Computed values

compound, system, theory, remark, result
surface step AlH3(N(CH3)3)* → N(CH3)3* + AlH3* on F-precovered Ru(0001) (11.8 F per nm²), periodic surface cell of 1.02 square nanometres, optB88-vdW//rev-vdW-DF2, "the same calculation in rev-vdW-DF2 missed its lab check on clean surfaces' barriers; an adsorbed state may be short-lived; it may split as it lands; only an estimate, as no saddle converged", "forward barrier Ea,fwd, referenced to the adsorbed reactant 2.70 eV"
reaction MoO2(acac)2* → MoO2(CH3C(O)CHC(CH2)O)(acac)* + H* on Mo(111), acac: acetylacetonate, rev-vdW-DF2, this method missed its lab check, "forward barrier Ea,fwd, referenced to the adsorbed reactant 0.30 eV; apparent activation energy relative to the gas-phase reactant -6.67 eV"
the reaction Rh(acac)(CO)2* → Rh(CO)2* + acac* on Rh(111) precovered with 11.4 Al per nm², "1.57 nm² cell, acac: acetylacetonate", optB88-vdW//rev-vdW-DF2, "the same calculation in rev-vdW-DF2 missed its lab check on clean surfaces' barriers; the surface itself rearranges; a bond is so stretched that an adsorbate may be little more than its pieces; it may split as it lands; the layer has a lower arrangement that the search missed; the barrier may be far too high, as the path may not begin at the reactant's lowest pose; the layer rearranges into a higher form than its reference, and a lower one may exist; the search may have missed a lower arrangement of the layer", "forward barrier Ea,fwd, referenced to the adsorbed reactant 0.51 eV"
reaction AlH3(N(CH3)3)* → AlH2(N(CH3)3)* + H* on Al/Rh-terminated RhAl(110) precovered with 3.0 CH2CHCH2 per nm², periodic surface cell of 1.01 square nanometres, r2SCAN+rVV10//rev-vdW-DF2, the same calculation in rev-vdW-DF2 missed its lab check on clean surfaces' barriers, "forward barrier Ea,fwd, referenced to the adsorbed reactant 0.22 eV; apparent activation energy relative to the gas-phase reactant -2.54 eV; ΔΔE_TS (covered − clean, each vs. gas phase) 1.01 eV"
the reaction Ir(CH2CHCHCH2)(Cp)* → Ir(CH2CHCCH2)(Cp)* + H* on Ir(111) precovered with 5.6 CO per nm², 1.61 nm² cell, r2SCAN+rVV10//rev-vdW-DF2, "the same calculation in rev-vdW-DF2 missed its lab check on clean surfaces' barriers; the barrier may be too low, as DFT didn't follow the whole path; the saddle is mainly another motion than the bond's breaking", "forward barrier Ea,fwd, referenced to the adsorbed reactant 0.27 eV; ΔΔE_TS (covered − clean, each vs. gas phase) 0.02 eV"
SiCl2CH3* decomposition to CH3* and SiCl2* over the Si-terminated (210) facet of HfSi (lattice parameters ordered b < c < a), -, r2SCAN+rVV10//rev-vdW-DF2, the same calculation in rev-vdW-DF2 missed its lab check, "forward barrier Ea,fwd, referenced to the adsorbed reactant 1.45 eV"
CH2C* → CH2* + C* on θ-CuAl2(101) (Al/Cu termination), -, rev-vdW-DF2, this method missed its lab check; the surface itself rearranges, "forward barrier Ea,fwd, referenced to the adsorbed reactant 1.64 eV"
the reaction NiCp(NO)* → Ni(cyclo[CCHCHCHCH])(NO)* + H* on Al/Ni-terminated NiAl(110) precovered with 2.1 CH3CH(CH2)CH3 per nm², 0.94 nm² cell, r2SCAN+rVV10//rev-vdW-DF2, the same calculation in rev-vdW-DF2 missed its lab check on clean surfaces' barriers, "forward barrier Ea,fwd, referenced to the adsorbed reactant 1.76 eV; apparent activation energy relative to the gas-phase reactant -1.06 eV; ΔΔE_TS (covered − clean, each vs. gas phase) -0.08 eV"